First-principles data

a-Ga-Zn-O (cation ratio Ga:Zn = 5:1), O atom (bonded to 2 Ga and 1 Zn; 3.34 Å from the defect) at interstitial H (charge +1; as a hydroxyl; nearest metals Ga at 2.3 Å, Ga at 2.4 Å, Ga at 2.5 Å, Ga at 2.5 Å and Ga at 3.1 Å) by DFT (r2SCAN) (remark: not checked against measurements; a learned potential made the glass; without the cell's charged background, about 0.2 eV higher per unit of positive charge; with the core hole its sign may differ) → O 1s XPS binding energy shift (initial-state approximation) referenced to the mean of all O sites in the defect-free film -0.56 eV, initial-state O 1s core-level binding energy shift relative to the same atom in the defect-free structure -0.35 eV
amorphous In-Zn oxide (In:Zn = 1:5), Zn atom (with a share of the trapped electrons; neighbours O at 1.93, 2.01 and 2.13 Å; nearest metal Zn at 2.66 Å; 1.6 Å from the defect) at an O vacancy (charge 0; the missing O was bonded to 1 In and 3 Zn; nearest metals Zn at 1.6 Å, Zn at 1.7 Å, In at 2.2 Å, Zn at 2.6 Å and Zn at 3.1 Å) by r2SCAN ΔSCF (remark: not checked against measurements; a learned potential made the glass) → core-electron binding energy shift ΔCEBE of Zn 2p from the Zn mean in the defect-free film 0.05 eV